DFT results

Compound  Symmetry  System  Theory  Substitution energy [eV]
trigonal HfSeS  No. 164  Zr substitutional on Hf (ZrHf) (next to 6 Se), 1 in 12  PBE+D3(BJ)  0.01
zinc-blende gallium antimonide  No. 216  S substitutional on Sb (SSb), 1 in 16  PET-MAD-S 1.6 (machine-learned potential)  -0.05